DFT results

Sc4YAlN6 (Amm2) was studied in PET-OMat-S (machine-learned potential), where its formation enthalpy equals -1.70 eV/atom.
Within PET-OMat-S (machine-learned potential), Pd2In3 (P-3m1) (-1% uniaxial strain along [11-20]) (remark: without LO-TO splitting) is found to have a highest optical phonon frequency at Γ of 168 1/cm.
Within GGA-PBEsol, KCdClBr2 (P21/m) is found to have a formation enthalpy of -1.39 eV/atom.
Within HSE, AuGaTe2 (I-42d) is found to have a calculated bandgap energy of 0.27 eV.